| Formula | Space group | Functional | Modulus of rigidity (G) [GPa] | Elastic modulus [GPa] |
|---|---|---|---|---|
| Al₂Mg₃Se₆ | #146 | r2SCAN+rVV10 | 17 | 45 |
| CaBa₃Ge₂ | #72 | r2SCAN+rVV10 | 14 | 34 |
| Ca₂BiO₆As | #36 | DFT (r2SCAN) | 32 | 84 |
| AlNi₆La₁₂ | #204 | DFT (r2SCAN) | 13 | 35 |
| Cs₂BH₄ | #11 | r2SCAN+rVV10 | 2 | 4 |
| Ti₃O | #163 | r2SCAN+rVV10 | 54 | 146 |
| AlMg₂AgSe₄ | #121 | r2SCAN+rVV10 | 17 | 47 |
| Ru₄TaHf₃ | #229 | DFT (r2SCAN) | 100 | 260 |